| Formula | Symmetry | System | experiment | Theory | Remark | Result |
|---|---|---|---|---|---|---|
| tetragonal Al1 Ga1 Y2 | P4/mmm, #123 | - | - | HSE12s | - | calculated energy band gap 0.00 eV |
| trigonal Hg2 Mg3 S6 Zn1 | P3m1, #156 | - | - | PET-OMAD-S (machine-learned potential) | without LO-TO splitting | highest-frequency Γ mode without LO–TO splitting 389 cm^-1 |
| tetragonal Ge1 Si1 Y2 Zr2 | P4mm, #99 | - | - | PBEsol | - | V/N 22.2 A^3/atom |
| orthorhombic Sn1 Ta1 V1 | Imma, #74 | - | - | PBEsol | - | formation energy 0.10 eV per atom |
| cubic Ag1 La1 Zn2 | F-43m, #216 | - | - | HISS | - | B0 64 GPa |
| trigonal Ni2 Pt1 | P-3m1, #164 | - | - | SOGGA11 | - | V/N 13.2 A^3/atom |
| LaAuO2 | P63/mmc | - | - | r²SCAN | - | softest optical mode frequency at q = 0 (negative if unstable) 17.03 cm^-1 |
| La5ScIn2N2 | I4/mmm | - | - | SevenNet-0 (machine-learned potential) | - | softest optical mode frequency at q = 0 (negative if unstable) -29.19 cm^-1 |
| trigonal As2 Ba1 O8 Ti1 | P-3, #147 | - | - | HSE06 | - | ρ_calc 4.360 g/cm3; ⟨dNN⟩ 1.806 Å; unit-cell parameter a 5.136 Å; cell parameter along the c axis 7.719 Å; mean distance between the titanium site and the 6 closest atoms 1.933 Å |
| CuIn3P2Se2 | P-4m2 | - | - | PBEsol | - | elastic modulus C44 35.92 GPa; νH 0.319; aggregate compressional wave velocity VP 4.363 km s⁻¹; S-wave velocity of the polycrystalline material 2.251 km s⁻¹; Debye temperature ΘD from the average sound velocity 257.4 K |
| Zn3In2O6 | R3m | -1.5% biaxial strain in the (0001) plane | unstrained Zn3In2O6 (lamellar, wurtzite-type ZnO slabs interspersed with InO3 lamella, R-3m): band gap = 2.6 eV | HSE06 | - | calculated energy band gap 2.30 eV |
| hexagonal Sb2Te | P-3m1, #164 | - | - | HSE06+D3(BJ) | - | average DOS within approximately ±0.2 eV of the Fermi level 0.074 states/eV per atom |